Simulation summary

r2SCAN+rVV10 predicts that the reaction SiH4(g) → SiH3* + H* (dissociative adsorption) at neighbouring atoms of two dimers in one row (bare Si and bare Si) on clean Si(001)-2×1 (2.36 nm² cell) (remark: a state with two lone dangling bonds may have a lower, spin-polarized form) has a change in zero-point energy from the separated reactants to the product of 0.06 eV.